Simulation summary

compound	space group	functional	G-modulus [GPa]	Young modulus [GPa]	Poisson coefficient	crystal density [g cm⁻³]	B [GPa]	A^U
Ba₂La₃Si₇	P6̄2m, #189	DFT-r2SCAN	32.0	81.2	0.27	4.72	57.6	0.23
Mg₂Hg	Pnma, #62	DFT-r2SCAN	20.6	54.4	0.32	6.60	50.6	0.62